Simulation summary

We ran RPBE//r2SCAN+rVV10 on the etch step *AlF2 + HF(g) → *AlF2-F + H (on 1 O) (HF splitting its H-F bond) on fluorinated α-Al2O3(0001), with 5.1 terminal F and 5.1 bridging F per nm² (computational cell spanning 1.37 nm² in the surface plane) (remark: not checked against measurements; other bonds change too) and found that its energy of the same dissociation (from the separated reactants to its lowest product found, which may be bonded otherwise than in the equation) is -0.28 eV.

We ran HSE06-D3(BJ)//r2SCAN+rVV10 on the etch step HF(g) → F (on 2 Hf) + H (on 1 O) (HF splitting its H-F bond, starting over Hf and O) on clean monoclinic HfO2(001) surface (simulation cell with a 1.06 nm² cross-section parallel to the surface) (remark: not checked against measurements; other bonds change too; the surface is metastable, as it has a lower form) and found that its E(lowest product found) − E(separated reactants) for the same dissociation (product bonding may differ from the equation) is -3.14 eV.

When the etch step HBr(g) → Br (held as an anion, near the surface but with no covalent bond to it) + H (on 1 O) (HBr splitting its H-Br bond, starting over Ga and O) on amorphous InGaZnO4 with 6.9 OH per nm² (1.16 nm² cell) is calculated with r2SCAN+rVV10 (remark: not checked against measurements; one patch of a glass that a learned potential made; other bonds change too; the surface is metastable, as it has a lower form), the E(lowest product found) − E(separated reactants) for the same dissociation (product bonding may differ from the equation) is -2.05 eV.

We ran rev-vdW-DF2//r2SCAN+rVV10 on the etch step HF(g) → F (on 1 Zr) + H (on 1 O) (HF splitting its H-F bond, starting over Zr and O) on hydroxylated monoclinic ZrO2(-111), with 4.5 bridging OH per nm² (computational cell spanning 1.33 nm² in the surface plane) (remark: not checked against measurements; other bonds change too) and found that its energy of the same dissociation (from the separated reactants to its lowest product found, which may be bonded otherwise than in the equation) is -1.30 eV.